Simulation summary

According to r2SCAN+rVV10, one HCl molecule in methyl-terminated OSG (SiCOH) with Me/Si ≈ 0.33 (Si30C10O55H30 cell) (at the transition state in the bottleneck of one cell, centered 1.48 Å from the nearest atom of the unperturbed glass, shortest contact H···H 1.78 Å) (remark: the glass is a bond-switching model; the top is approximate, as no saddle converged) has a net Bader charge on the molecule of -0.02 e, a bond length of the molecule of 1.285 Å, a greatest distance moved by any atom of the glass of 1.30 Å and a deformation energy of the glass of 0.19 eV.
At the r2SCAN+rVV10 level, one CO2 molecule in low-density amorphous form of SiO2 (at one cell's bottleneck, in a ring of 9 Si and 9 O atoms, centred 2.81 Å from the nearest atom of the undisturbed glass, closest contact O to O 2.72 Å, at the transition state) (remark: the glass is a bond-switching model) shows a net Bader charge on the molecule of -0.02 e, a maximum bond length in the molecule of 1.170 Å, a greatest distance moved by any atom of the glass of 0.11 Å and a deformation energy of the glass of 0.03 eV.
According to r2SCAN+rVV10, one HF molecule in Si4O5N2 in non-crystalline form (at the transition state in one cell's bottleneck window, ringed by 6 silicon, 1 nitrogen and 5 oxygen atoms, centered 2.11 Å from the nearest atom of the unperturbed matrix, closest approach 1.55 Å between hydrogen and oxygen) (remark: a learned potential made the glass; for the intact gas, which may also react with the glass) has a net Bader charge on the molecule of -0.05 e, a bond length of the molecule of 0.961 Å, a greatest distance moved by any atom of the glass of 0.34 Å and a deformation energy of the glass of 0.42 eV.
According to r2SCAN+rVV10, one H2 molecule in methyl-terminated OSG (SiCOH) with Me/Si ≈ 0.67 (Si27C18O45H54 cell) (solute at rest in its lowest-energy site in one amorphous cell, centred 2.83 Å from the nearest atom of the solute-free host, minimum solute–host separation r(H–H) = 2.81 Å) (remark: the glass is a bond-switching model) has a net Bader charge on the molecule of 0.00 e, a bond length of the molecule of 0.747 Å, a greatest distance moved by any atom of the glass of 0.14 Å and a deformation energy of the glass of 0.00 eV.
According to r2SCAN+rVV10, one triplet O2 molecule in non-crystalline SiCN hydrogenated to 21 at.% H (cell formula Si46N32C26H28) (energetically preferred site in one glass model, centered 2.15 Å from the nearest atom of the unperturbed network, closest approach O–H at 2.10 Å, guest at rest) (remark: the glass is a bond-switching model; the search can miss sites where the gas takes an electron or reacts; for the intact gas, which may also react with the glass) has a net Bader charge on the molecule of -0.15 e, a molecular spin population as a fraction of that of the isolated molecule of 0.94, a bond length of the molecule of 1.238 Å, a greatest distance moved by any atom of the glass of 0.11 Å and a deformation energy of the glass of 0.02 eV.
According to r2SCAN+rVV10, one H2O molecule in a-Si:H supercell of composition H12Si108 (hydrogen atomic fraction 10%) (solute at rest in its lowest-energy site in one amorphous cell, centred 2.31 Å from the nearest atom of the solute-free host, minimum solute–host separation r(H–H) = 1.94 Å) (remark: a learned potential made the glass; for the intact gas, which may also react with the glass) has a net Bader charge on the molecule of -0.03 e, a maximum bond length in the molecule of 0.970 Å, a greatest distance moved by any atom of the glass of 0.19 Å and a deformation energy of the glass of 0.04 eV.
At the r2SCAN+rVV10 level, one N2 molecule in amorphous ZrO2 (at one cell's bottleneck, in a ring of 6 Zr and 6 O atoms, centred 1.32 Å from the nearest atom of the undisturbed glass, closest contact N to O 2.09 Å, at the transition state) (remark: a learned potential made the glass; bonds of the glass change; for the intact gas, which may also react with the glass; a lower path may be missing) shows a net Bader charge on the molecule of -0.20 e, a bond length of the molecule of 1.117 Å, a greatest distance moved by any atom of the glass of 1.12 Å and a deformation energy of the glass of 3.78 eV.
According to r2SCAN+rVV10, one NH3 molecule in amorphous SiC:H with a hydrogen content of 42 at.% (simulation cell Si40C44H60) (at one cell's bottleneck, in a ring of 9 Si and 9 C atoms, centred 1.63 Å from the nearest atom of the undisturbed glass, closest contact H to H 1.81 Å, at the transition state) (remark: the glass is a bond-switching model) has a net Bader charge on the molecule of -0.01 e, a maximum bond length in the molecule of 1.022 Å, a greatest distance moved by any atom of the glass of 2.09 Å and a deformation energy of the glass of 1.13 eV.
According to r2SCAN+rVV10, one NH3 molecule in P2O5-SiO2 glass with an atomic ratio Si:P of 8:1 (model composition Si32P4O74) (energetically preferred site in one glass model, centered 2.25 Å from the nearest atom of the unperturbed network, closest approach N–Si at 1.98 Å, guest at rest) (remark: the glass is a bond-switching model) has a net Bader charge on the molecule of 0.06 e, a maximum bond length in the molecule of 1.030 Å, a greatest distance moved by any atom of the glass of 0.50 Å and a deformation energy of the glass of 1.42 eV.
At the r2SCAN+rVV10 level, one HF molecule in sp²-hybridized amorphous BN (at the TS, bottleneck of one cell, d(center–nearest atom) = 1.84 Å in the unperturbed host, guest–host d_min = 1.88 Å for H···N) (remark: the glass is a bond-switching model; for the intact gas, which may also react with the glass; the gas reacts beyond the saddle) shows a net Bader charge on the molecule of -0.06 e, a bond length of the molecule of 0.968 Å, a greatest distance moved by any atom of the glass of 0.40 Å and a deformation energy of the glass of 0.78 eV.
According to r2SCAN+rVV10, one H2O molecule in HfO2 in non-crystalline form (energetically preferred site in one glass model, centered 2.21 Å from the nearest atom of the unperturbed network, closest approach H–O at 1.47 Å, guest at rest) (remark: a learned potential made the glass; bonds of the glass change; for the intact gas, which may also react with the glass) has a net Bader charge on the molecule of -0.04 e, a maximum bond length in the molecule of 1.031 Å, a greatest distance moved by any atom of the glass of 0.64 Å and a deformation energy of the glass of 0.70 eV.
At the r2SCAN+rVV10 level, one H2 molecule in Al3O3N in non-crystalline form (energetically preferred site in one glass model, centered 2.11 Å from the nearest atom of the unperturbed network, closest approach H–Al at 2.10 Å, guest at rest) (remark: a learned potential made the glass; for the intact gas, which may also react with the glass) shows a net Bader charge on the molecule of -0.03 e, a bond length of the molecule of 0.749 Å, a greatest distance moved by any atom of the glass of 0.13 Å and a deformation energy of the glass of 0.09 eV.
At the r2SCAN+rVV10 level, one HF molecule in non-crystalline SiCN hydrogenated to 39 at.% H (cell formula Si36N22C28H54) (at the transition state in the bottleneck of one cell, centered 2.02 Å from the nearest atom of the unperturbed glass, shortest contact H···H 1.86 Å) (remark: the glass is a bond-switching model; for the intact gas, which may also react with the glass; a lower path may be missing) shows a net Bader charge on the molecule of -0.04 e, a bond length of the molecule of 0.942 Å, a greatest distance moved by any atom of the glass of 0.27 Å and a deformation energy of the glass of 0.06 eV.
According to r2SCAN+rVV10, one NO molecule in organosilicate glass (SiCOH) with CH2 as a quarter of its bridges (modelled as Si32C16O48H32) (at one cell's bottleneck, in a ring of 7 Si and 7 O atoms, centred 2.4 Å from the nearest atom of the undisturbed glass, closest contact N to O 2.57 Å, at the transition state) (remark: the glass is a bond-switching model; the search can miss sites where the gas takes an electron or reacts) has a net Bader charge on the molecule of -0.02 e, a molecular spin population as a fraction of that of the isolated molecule of 0.97, a bond length of the molecule of 1.164 Å, a greatest distance moved by any atom of the glass of 0.23 Å and a deformation energy of the glass of 0.14 eV.
According to r2SCAN+rVV10, one NH3 molecule in hydrogenated amorphous carbon with 36 atomic percent hydrogen (simulated as C96H54) (solute at rest in its lowest-energy site in one amorphous cell, centred 2.57 Å from the nearest atom of the solute-free host, minimum solute–host separation r(H–H) = 2.25 Å) (remark: the glass is a bond-switching model; for the intact gas, which may also react with the glass) has a net Bader charge on the molecule of 0.00 e, a maximum bond length in the molecule of 1.023 Å, a greatest distance moved by any atom of the glass of 0.04 Å and a deformation energy of the glass of 0.01 eV.
At the r2SCAN+rVV10 level, one N2 molecule in amorphous silicon oxycarbide with 9% C and no H (modelled as Si42C10O64) (at one cell's lowest site, centred 3.45 Å from the nearest atom of the undisturbed glass, closest contact N to O 3.27 Å, at rest) (remark: the glass is a bond-switching model; for the intact gas, which may also react with the glass) shows a net Bader charge on the molecule of 0.00 e, a bond length of the molecule of 1.112 Å, a greatest distance moved by any atom of the glass of 0.01 Å and a deformation energy of the glass of 0.00 eV.
According to r2SCAN+rVV10, one triplet O2 molecule in fluorosilicate glass (SiOF) with 7% F (modelled as Si36F8O68) (at one cell's lowest site, centred 3 Å from the nearest atom of the undisturbed glass, closest contact O to O 3.08 Å, at rest) (remark: the glass is a bond-switching model; the search can miss sites where the gas takes an electron or reacts) has a net Bader charge on the molecule of -0.01 e, a molecular spin population as a fraction of that of the isolated molecule of 0.99, a bond length of the molecule of 1.225 Å, a greatest distance moved by any atom of the glass of 0.15 Å and a deformation energy of the glass of 0.00 eV.
At the r2SCAN+rVV10 level, one HF molecule in amorphous SiO2 network averaging 1/6 OH group per Si atom (model stoichiometry Si36O75H6) (energetically preferred site in one glass model, centered 1.65 Å from the nearest atom of the unperturbed network, closest approach H–O at 1.55 Å, guest at rest) (remark: the glass is a bond-switching model) shows a net Bader charge on the molecule of -0.04 e, a bond length of the molecule of 0.973 Å, a greatest distance moved by any atom of the glass of 0.83 Å and a deformation energy of the glass of 0.13 eV.
At the r2SCAN+rVV10 level, one HF molecule in BPSG (Si28B6P4O75 model, Si:B:P = 14:3:2) (energetically preferred site in one glass model, centered 2.1 Å from the nearest atom of the unperturbed network, closest approach H–O at 1.39 Å, guest at rest) (remark: the glass is a bond-switching model; for the intact gas, which may also react with the glass) shows a net Bader charge on the molecule of -0.06 e, a bond length of the molecule of 1.000 Å, a greatest distance moved by any atom of the glass of 0.26 Å and a deformation energy of the glass of 0.25 eV.
At the r2SCAN+rVV10 level, one H2O molecule in amorphous Si40O70 cell representing SiOₓ at x = 1.75 (single-cell bottleneck in a ring containing 7 silicon and 6 oxygen atoms, center-to-nearest-atom distance 1.98 Å in the pristine glass, closest approach 1.80 Å between H and O, evaluated at the transition state) (remark: the glass is a bond-switching model) shows a net Bader charge on the molecule of -0.02 e, a maximum bond length in the molecule of 0.969 Å, a greatest distance moved by any atom of the glass of 0.59 Å and a deformation energy of the glass of 0.48 eV.
According to r2SCAN+rVV10, one H2O molecule in AlN in non-crystalline form (energetically preferred site in one glass model, centered 1.83 Å from the nearest atom of the unperturbed network, closest approach H–N at 1.36 Å, guest at rest) (remark: a learned potential made the glass; bonds of the glass change; for the intact gas, which may also react with the glass) has a net Bader charge on the molecule of -0.27 e, a maximum bond length in the molecule of 1.055 Å, a greatest distance moved by any atom of the glass of 0.37 Å and a deformation energy of the glass of 1.46 eV.
According to r2SCAN+rVV10, one H2 molecule in HfSiO4 in non-crystalline form (energetically preferred site in one glass model, centered 2.69 Å from the nearest atom of the unperturbed network, closest approach H–O at 2.36 Å, guest at rest) (remark: a learned potential made the glass) has a net Bader charge on the molecule of 0.01 e, a bond length of the molecule of 0.745 Å, a greatest distance moved by any atom of the glass of 0.03 Å and a deformation energy of the glass of 0.00 eV.
At the r2SCAN+rVV10 level, one CO molecule in Si28B24N54C8H10 model of amorphous SiBCN with 8 at.% hydrogen (energetically preferred site in one glass model, centered 3.24 Å from the nearest atom of the unperturbed network, closest approach C–H at 2.68 Å, guest at rest) (remark: the glass is a bond-switching model; for the intact gas, which may also react with the glass) shows a net Bader charge on the molecule of -0.02 e, a bond length of the molecule of 1.137 Å, a greatest distance moved by any atom of the glass of 0.04 Å and a deformation energy of the glass of 0.00 eV.
According to r2SCAN+rVV10, one H2O molecule in Ta2O5 in non-crystalline form (at the TS, bottleneck of one cell, d(center–nearest atom) = 1.58 Å in the unperturbed host, guest–host d_min = 1.45 Å for H···O) (remark: a learned potential made the glass; bonds of the glass change; for the intact gas, which may also react with the glass; the gas reacts beyond the saddle; one of the path's saddles is unconfirmed, so the barrier may be too low; a lower path may be missing) has a net Bader charge on the molecule of 0.03 e, a maximum bond length in the molecule of 1.000 Å, a greatest distance moved by any atom of the glass of 0.78 Å and a deformation energy of the glass of 2.00 eV.